[DFT (PBEsol)] ferroelectric LiNbO3 [R3c] (remark: doubtful: it includes the strain energy of another functional's geometry): energy difference ΔE with respect to the R-3c phase = -23.60 meV atom⁻¹
[SevenNet-0 (machine-learned potential)] ilmenite NaBiO3: energy difference ΔE with respect to the R-3c phase = -82.44 meV atom⁻¹